DFT results

HSE06 gives Te on Si's site next to interstitial O in diamond cubic Si (Fd-3m) (net spin 1 μB at charge +1 and 0 μB at charge 0) (remark: depends on the cell's size) a configuration coordinate displacement ΔQ for the +1/0 transition of 0.45 amu^½ Å and a maximum atomic displacement between charge states +1 and 0 of 0.04 Å. HISS gives As on Al's site in α-Al2O3 (R-3c) (net spin 0 μB at charge +2 and 1 μB at charge +1) (remark: one charge is never the lowest (negative U)) a configuration coordinate displacement ΔQ for the +2/+1 transition of 1.70 amu^½ Å and a maximum atomic displacement between charge states +2 and +1 of 0.18 Å. DD-r2SCAN gives S on O's site next to a vacancy of O in β-Ga2O3 (C2/m) (on the O site with 3 Ga neighbours at a mean 1.91 Å and the O site with 3 Ga neighbours at a mean 1.91 Å, net spin 0 μB at charge +2 and 1 μB at charge +1, in a metastable form at charge +2) (remark: one charge is never the lowest (negative U)) a configuration coordinate displacement ΔQ for the +2/+1 transition of 6.95 amu^½ Å and a maximum atomic displacement between charge states +2 and +1 of 0.76 Å. HSE06 gives a Ga vacancy near the interface of pseudomorphic Al0.5Ga0.5N on GaN(0001) (3.6 Å into the GaN from interface 1, the Ga face, (0001), of GaN against Al0.5Ga0.5N, at a site bonded to 4 N) (remark: one site in one model; the defect moves or rebonds away from this site; this method missed its lab check; includes rebonding) a configuration coordinate displacement ΔQ for the +3/0 transition of 11.8 amu^½ Å. DD-r2SCAN gives a N_B center in zinc-blende boron nitride (total spin moment of 0 μB in the 0 charge state and 1 μB in the -1 charge state) a configuration coordinate displacement ΔQ for the 0/-1 transition of 1.88 amu^½ Å and a maximum atomic displacement between charge states 0 and -1 of 0.32 Å. DD-r2SCAN predicts that Si_Ga-V_Ga in wurtzite gallium nitride (total spin moment of 2 μB in the 0 charge state and 1 μB in the -1 charge state) (remark: the spin is unsure) has a configuration coordinate displacement ΔQ for the 0/-1 transition of 1.74 amu^½ Å and a maximum atomic displacement between charge states 0 and -1 of 0.11 Å. DD-r2SCAN predicts that a C_Al center in w-aluminum nitride (total spin moment of 0 μB in the +1 charge state and 1 μB in the 0 charge state) has a configuration coordinate displacement ΔQ for the +1/0 transition of 3.67 amu^½ Å and a maximum atomic displacement between charge states +1 and 0 of 0.61 Å. HISS gives a W_Hf center in polar orthorhombic hafnium oxide (Pca21) (total spin moment of 1 μB in the -3 charge state and 0 μB in the -4 charge state) a configuration coordinate displacement ΔQ for the -3/-4 transition of 7.69 amu^½ Å and a maximum atomic displacement between charge states -3 and -4 of 0.47 Å.